Computed values

According to ωB97M-V without VV10//ωB97X-D3(BJ), gaseous La(NMe2)2(OH) (name: bis(dimethylamido)(hydroxo)lanthanum) has a magnitude of the dipole moment of 0.25 D.
At the rev-vdW-DF2 level, gaseous Pd(C7H5O2)2 (C7H5O2 has SMILES O=c1cccccc1[O-]) (from the crystal with space group P21/c, 4 formula units per primitive cell) shows a net dipole moment of 0.00 D, a minimum harmonic wave number of 24 cm-1 and an average palladium–oxygen bond length of 1.988 angstrom.
According to ωB97X-D3(BJ), gaseous PH2SiBr3 has a permanent electric dipole moment (μ) of 1.30 D.
According to ωB97X-D3(BJ), gaseous Si(CH3)(OH)3 has a permanent electric dipole moment (μ) of 1.45 D.
At the ωB97X-D3(BJ) level, gaseous W(SiH2CH3)(CH3)5 shows a permanent electric dipole moment (μ) of 2.17 D.
According to ωB97X-D3(BJ), gaseous Ti(CH3CH(CH3)O)(N(CH3)2)3 has a permanent electric dipole moment (μ) of 0.69 D.
At the ωB97X-D3(BJ) level, gaseous Nb(CH3)3ClI shows a permanent electric dipole moment (μ) of 0.15 D.
According to ωB97X-D3(BJ), gaseous Ta(CH3O)4F has a permanent electric dipole moment (μ) of 0.38 D.
At the ωB97M-V without VV10//ωB97X-D3(BJ) level, gaseous Ir(iPr-amd)(C2H4) (name: (N,N'-diisopropylacetamidinato)(ethylene)iridium) shows a magnitude of the dipole moment of 3.08 D.
According to ωB97X-D3(BJ), gaseous MnCpBr has a permanent electric dipole moment (μ) of 3.36 D.
According to rev-vdW-DF2, gaseous Ca2(C9H21N2O)2(hmds)2 (C9H21N2O has SMILES CCC([O-])(CN(C)C)CN(C)C) (from the crystal with space group Pbca, 4 formula units per primitive cell, hypothetical packing copied from the Sr analogue) has a net dipole moment of 0.00 D, an average calcium–nitrogen bond length of 2.553 angstrom, an average calcium–oxygen bond length of 2.255 angstrom and an average Ca-Ca separation across bridges of 3.629 angstrom.
According to ωB97X-D3(BJ), gaseous IrH(CH2CHCH2)(CH3)(CO)2 has a permanent electric dipole moment (μ) of 1.95 D.